Computed values

With v2-sregTM, we obtain for the (001) surface plane of Ni₂Ti₃Si₄ (C2/m) (20.4 Å slab) a workfunction of 3.91 eV.
With HISS, we obtain for a film, in (111) orientation, of RhIr₃ (~9 Å thick, outermost Rh replaced by Zr) a workfunction of 4.89 eV.
Calculations on the (110) surface plane of Al₃Ru₂Mg (P4/mmm) (8.7 Å slab) with r2SCAN+D3(BJ)-ATM+SOC yield a workfunction of 4.42 eV.
Calculations on the (100) surface plane of RuNiLaGe₂ (I4̄m2) (8.1 Å slab) with GGA-PBEsol (remark: doubtful: the cells may differ in a second way, such as a distortion that only some of them made, so their differences needn't come from the stated change) yield a workfunction of 4.09 eV.